{"formula": "zinc-blende SiGe", "case": "Se on the Si site, an ordered alloy, charge +1, spin 1/2, about Td symmetry, nucleus: Se with 4 Ge at 2.59 to 2.60 Å, part of the defect, 2.59 Å from the atom with the most spin", "xc": "PBEsol on HSE06 geometries", "remark": "the isotropic part lacks core polarization; in a test radical the isotropic part was over 25% off the all-electron value", "isotropic ⁷⁷Se hyperfine coupling constant [MHz]": 1746, "⁷⁷Se dipolar hyperfine constant T (A∥ = A_iso + 2T) [MHz]": 0.00}